DFT-HSE06 run on Cl on Se's site beside a vacancy of Se in the same plane in free-standing monolayer 2H-MoSe2 (remark: not checked against measurements) finished: binding energy of the complex (neutral defects, positive if bound) = 0.61 eV
DFT-HSE06 run on Te on S's site beside a vacancy of S in the same plane in free-standing monolayer 2H-WS2 (remark: not checked against measurements) finished: binding energy of the complex (neutral defects, positive if bound) = 0.06 eV